First-principles data

rutile tungsten(IV) oxide(101) slab, 4.7 Å thin film by r2SCAN -> workfunction 3.90 eV [measured: WO2 (P21/c): work function 4.95 eV]
GaB4As5 (Imm2) by PET-OMat-S (machine-learned potential) -> bulk elastic modulus 108 GPa
HfZrTiS6, Cl_S (next to 2 Hf and 1 Zr) in a sheet, Cl doping level: 5.56% by TM (remark: doubtful) -> total magnetization of the cell 0.010 μ_B, largest atomic spin magnetic moment 0.077 μ_B
PdAu, (100) film, about 9 Å thick ({0001} on the underlying hexagonal axes), with Hg for the outermost Au by HSE06 (remark: doubtful: the cells may differ in a second way, such as a distortion that only some of them made, so their differences needn't come from the stated change) -> workfunction 4.63 eV
ordered Mo0.5W0.5Se3 (Amm2, no. 38) by rSCAN (remark: doubtful: it includes the strain energy of another functional's geometry) -> enthalpy of formation -0.06 eV per atom
Nb5AlSn2 (C2/c, no. 15), Hf_Nb (15-fold site), 1 in every 20 substituted by r2SCAN (remark: doubtful: the cells may differ in a second way, such as a distortion that only some of them made, so their differences needn't come from the stated change) -> density of states N(E) averaged over approximately E_F ± 0.4 eV 0.585 states/eV per atom
SrAl2Ge2O8 (P-3, no. 147), S_O (2-fold site), 1 in every 24 substituted by DD-PBE0 -> calculated largest eigenvalue gap in the neighborhood of the Fermi level 5.946 eV, calculated E_LUMO − E_HOMO 5.946 eV
SnGe3Si10 (R3m, no. 160), C_Si (site 7 of 10), 1 in every 30 substituted by r2SCAN -> substitutional energy 1.73 eV
Ag4Al5(100) slab (I4/mmm, no. 139), 8.6 Å thin film by r2SCAN -> mean nearest-neighbor separation 2.743 Å, distance between the top and bottom atomic planes of the slab 7.161 Å, shortest interatomic distance d_min 2.680 Å
trimanganese dinitride, slab cut parallel to the (101) plane, ≈11 Å thick, Mn → Co substitution at the outermost Mn sites by HSE03 (remark: doubtful: this k-mesh is coarse for a metal) -> workfunction 4.42 eV
BaCoTaO5 (C2/c, no. 15) by HLE16 -> largest atomic spin magnetic moment 2.743 μ_B
ErIr2Si2(100) slab (I4/mmm, no. 139), 4.0 Å thin film by HSE06 -> spin polarisation in the vicinity of the Fermi level 7.59 %, largest atomic spin magnetic moment 3.025 μ_B
L12 FePd3 (Pm-3m, no. 221), Ir_Fe, 1 in every 8 substituted by BEEF-vdW -> density of states N(E) averaged over approximately E_F ± 0.4 eV 1.105 states/eV per atom, spin polarisation in the vicinity of the Fermi level -50.37 %, largest atomic spin magnetic moment 3.327 μ_B
La2PdAl2(110) slab (C2/m, no. 12), 8.4 Å thin film by OFR2 (remark: doubtful: it includes the strain energy of another functional's geometry) -> surface energy γ 1.07 J m⁻²
AuAlSeS (Cm) by PBEsol+D3(BJ) -> volume per atom 20.1 Å^3/atom
TiNbSi4 (C2/m) by MS-PBEl -> density of states N(E) averaged over approximately E_F ± 0.4 eV 0.391 states/eV per atom
W9Mo2Si16 (C2), middle pair by HSE06 (remark: doubtful: it includes the strain energy of another functional's geometry) -> energy change ΔE on forming the pair from isolated defects -1.685 eV
Na2PdSe2(100) slab (Cmc21, no. 36), 3.7 Å thin film by r2SCAN -> calculated bandgap energy 1.38 eV
ZnCdSb2Te4Cl2 (C2/m) by r2SCAN -> volume per atom 30.7 Å^3/atom
Rb2MgFeH6 (P-3m1, no. 164), neutral V_H, cell size N_atoms = 60 by B1WC -> total magnetization of the cell 1 μ_B
GaAl3P2As2 (P3m1) by HISS -> calculated smallest valence-to-conduction band gap at the same k-point 2.515 eV
ordered InP0.2As0.6Sb0.2(100) slab (Imm2, no. 44), 8.7 Å thin film by PBEsol -> EA 4.05 eV
HfZrTiTe6 (Cm, no. 8), two-dimensional (2D) nanosheet, 2L by r2SCAN+D3(BJ) -> cleavage energy E_cl 0.39 J m⁻²
Zn6S5Te (C2, no. 5), neutral V_Zn (site 2 of 3), supercell size: 36 atoms, reference: pure elements by PBEsol -> energy of formation 3.60 eV
C15 TaCo2 (Fd-3m, no. 227), Sb_Co, 1 in every 16 substituted by r2SCAN -> density of states N(E) averaged over approximately E_F ± 0.4 eV 1.012 states/eV per atom, spin polarisation in the vicinity of the Fermi level 1.64 %, total magnetization of the cell 24.47 μ_B, largest atomic spin magnetic moment 1.571 μ_B
ordered Ga0.5Al0.5Sb (C222, no. 21), neutral Ga_Al (site 2 of 2), cell size N_atoms = 24 by r2SCAN -> avg. 1NN radial relaxation around the defect (+ outward, − inward) -0.009 Å, maximum atomic displacement in the host lattice 0.010 Å
ZrTa5Mo6 (Immm, no. 71) by r2SCAN+D3(BJ)+SOC -> density of states N(E) averaged over approximately E_F ± 0.4 eV 0.891 states/eV per atom
V4WRu(101) slab (P4/mmm, no. 123), 11.3 Å thin film by r2SCAN -> surface energy γ 3.23 J m⁻²
stannite Ag2CdGeSe4 (I-42m) by PET-OMAD-S (machine-learned potential) -> elastic stiffness constant C44 20.02 GPa, polycrystalline Poisson's ratio ν (Hill average) 0.377, isotropic aggregate V_P 3.545 km/s, transverse sound velocity v_t of the polycrystalline aggregate 1.577 km/s, Debye temperature Θ_D from the average sound velocity 179.6 K
TiIrCoSi (F-43m, no. 216) by PBEsol (remark: not the ground state) -> Debye temperature Θ_D from the average sound velocity 379.9 K
NaSmTe2 (R-3m) by r2SCAN (remark: doubtful: the cell isn't fully relaxed) -> magnetic moment per atom 1.26 Bohr magnetons per atom
Mo2IrCo (P4/mmm), (110) surface, 5.7 Å film by r2SCAN -> calculated bandgap energy 0.00 eV